[PBEsol] Ta3NbW2Ru2 in Pmm2, no. 25, Ru_W^{×} center, supercell of 32 atoms (remark: doubtful: the average over energy may be far from the value at the Fermi level itself, and can even change the other way): density of states within about 0.4 eV of the Fermi level = 0.584 states/eV per atom
[SOGGA] Ru2CoCu in P-6m2, neutral Cu-on-Co antisite, 36-atom cell: density of states within about 0.4 eV of the Fermi level = 1.142 states/eV per atom, spin polarisation near the Fermi level = 8.11 %, largest spin moment on one atom = 0.875 μB
[r2SCAN+SOC] YB4 in P4/mbm, Sr substituting for Y, 1 in 8: density of states within about 0.4 eV of the Fermi level = 0.118 states/eV per atom
[WC] Ba2Mg3Al in R-3m, no. 166, Sn_Al center, 1 in every 4 substituted: density of states within about 0.4 eV of the Fermi level = 0.798 states/eV per atom
[r²SCAN] ordered PtSe1.8Te0.2 in P3m1, no. 156: density of states within about 0.4 eV of the Fermi level = 0.241 states/eV per atom
[r2SCAN+SOC] Sr3Rh2Zn in R-3c, no. 167, Ba_Sr center, 1 in every 12 substituted: density of states within about 0.4 eV of the Fermi level = 0.434 states/eV per atom
[rev-vdW-DF2] WSi4C5 in R3m, no. 160: density of states within about 0.4 eV of the Fermi level = 0.209 states/eV per atom
[r2SCAN+rVV10] Au3Ag12In in P4/mmm, no. 123, Kr_i^{×} center, supercell of 32 atoms: density of states within about 0.4 eV of the Fermi level = 0.249 states/eV per atom
[LDA] Y6As2PTe3 in P-1, no. 2, Se_Te center (site 2 of 2), 1 in every 9 substituted: density of states within about 0.4 eV of the Fermi level = 0.352 states/eV per atom
[PBEsol] Y2CrFe in R3m, no. 160, vanadium on the Cr site, 1 in every 7 substituted: density of states within about 0.4 eV of the Fermi level = 1.189 states/eV per atom
[r²SCAN] Ti8CN4 in R-3m, Mn substituting for Ti (3-fold site), 1 in 16: density of states within about 0.4 eV of the Fermi level = 0.500 states/eV per atom, spin polarisation near the Fermi level = -2.68 %, net spin moment of the cell = 3.094 μB, largest spin moment on one atom = 3.387 μB
[HSE06] YB2C2 in I4/mcm, Sr substituting for Y, 1 in 8: density of states within about 0.4 eV of the Fermi level = 0.140 states/eV per atom
[LDA] Y4InSe2S in I4/mmm, no. 139: density of states within about 0.4 eV of the Fermi level = 0.300 states/eV per atom, energy of mixing from Y4InSe3 and Y4InS3 in the I4/mmm structure = 1.933 meV/atom
[PBEsol] Co3OsGa in Cm, no. 8: density of states within about 0.4 eV of the Fermi level = 1.230 states/eV per atom, spin polarisation near the Fermi level = -4.48 %, largest spin moment on one atom = 0.287 μB
[HISS] TaMoS3Se in P3m1, no. 156, As_Se center (next to 3 Ta), 1 in every 6 substituted: density of states within about 0.4 eV of the Fermi level = 0.279 states/eV per atom
[HSE03] ordered Sn0.4Si0.6 in Cm, no. 8, Sb_Sn center (site 1 of 4), 1 in every 12 substituted: density of states within about 0.4 eV of the Fermi level = 0.180 states/eV per atom
[rVV10] LaCu2Sb2Se2O4 in Fmmm, no. 69 (remark: doubtful: it relaxed to a cell whose proportions differ from the given one's by over 8%): density of states within about 0.4 eV of the Fermi level = 0.303 states/eV per atom
[WC] ScZrF6 in Fm-3m, Lu substituting for Zr, 1 in 4: density of states within about 0.4 eV of the Fermi level = 0.519 states/eV per atom
[rev-vdW-DF2] Au3In4Sn2 in I-4m2 (remark: doubtful): density of states within about 0.4 eV of the Fermi level = 0.376 states/eV per atom
[PBEsol] NbVMnSe4 in P1, Cl substituting for Se (next to 1 Mn, 1 Nb and 2 V), 1 in 16: density of states within about 0.4 eV of the Fermi level = 0.525 states/eV per atom, spin polarisation near the Fermi level = -0.41 %, net spin moment of the cell = 0.263 μB, largest spin moment on one atom = 3.709 μB
[HSE03] La2Pt2Mg in P4/mbm, no. 127: density of states within about 0.4 eV of the Fermi level = 0.641 states/eV per atom
[HISS] CoNbGe2 in P4/nmm, neutral Ge interstitial, 32-atom cell: density of states within about 0.4 eV of the Fermi level = 0.344 states/eV per atom
[PBEsol] Ti5Mo5Ge3Si3 in Cm, no. 8, V_Si^{×} center (next to 1 Ge, 5 Mo and 3 Ti), supercell of 32 atoms: density of states within about 0.4 eV of the Fermi level = 0.588 states/eV per atom
[HSEsol] Ti6InBi in Pm-3, no. 200, He_i^{×} center, supercell of 32 atoms: density of states within about 0.4 eV of the Fermi level = 1.089 states/eV per atom
[N12] HfTa3Mn2Au18 in I4mm, no. 107: density of states within about 0.4 eV of the Fermi level = 1.132 states/eV per atom, spin polarisation near the Fermi level = -20.04 %, largest spin moment on one atom = 3.976 μB
[HSE06+D3(BJ)] Hf3SSeTe4 in P3m1, no. 156, V_Te^{×} center (site 3 of 4), supercell of 36 atoms: density of states within about 0.4 eV of the Fermi level = 0.183 states/eV per atom
[TM] Mo2C in P-31m, no. 162, Ti_Mo center, 1 in every 18 substituted: density of states within about 0.4 eV of the Fermi level = 0.613 states/eV per atom
[vdW-DF-C09] Sc5ZrN6 in C2/m, no. 12: density of states within about 0.4 eV of the Fermi level = 0.129 states/eV per atom
[HSE06] TiTaAl2 in P4/mmm, Zn substituting for Al, 1 in 16: density of states within about 0.4 eV of the Fermi level = 0.443 states/eV per atom
[r2SCAN+rVV10] V3Ni5 in Pbam, no. 55: density of states within about 0.4 eV of the Fermi level = 0.971 states/eV per atom
[PBEsol] Au4GeBi2 in P21/m, neutral Au-on-Bi antisite (next to 6 Au and 1 Ge), 28-atom cell: density of states within about 0.4 eV of the Fermi level = 0.400 states/eV per atom
[r²SCAN] Ba2N2At in P-1, no. 2, Ca_Ba center, 1 in every 12 substituted: density of states within about 0.4 eV of the Fermi level = 0.387 states/eV per atom